When Sr₄SbPO in I4mm is calculated with HSE06 with spin–orbit coupling, the undoped conductivity over relaxation time (a, 900 K) is 0.00026 ×10¹⁸ per Ω m s and the undoped conductivity over relaxation time (c, 900 K) is 4.4e-05 ×10¹⁸ per Ω m s. We ran r2SCAN with spin–orbit coupling on electrons in pyrochlore Lu2Ti2O7 in Fd-3m and found that its Seebeck coefficient at 300 K (doping 1e+18 per cm³) is -530 μV/K, its Seebeck coefficient at 300 K (doping 1e+19 per cm³) is -335 μV/K, its Seebeck coefficient at 300 K (doping 1e+20 per cm³) is -167 μV/K and its Seebeck coefficient at 300 K (doping 1e+21 per cm³) is -79 μV/K. We ran r²SCAN on beta-MoB in Cmcm and found that its rms displacement at 298 K (Mo, a) is 0.047 Å, its rms displacement at 298 K (Mo, b) is 0.046 Å, its rms displacement at 298 K (Mo, c) is 0.048 Å, its rms displacement at 298 K (B, a) is 0.061 Å, its rms displacement at 298 K (B, b) is 0.068 Å and its rms displacement at 298 K (B, c) is 0.059 Å. When AgBiF₄ in P4/mmm is calculated with r²SCAN, the calculated least direct gap is 2.51 eV and the calculated band gap with spin-orbit coupling is 1.92 eV.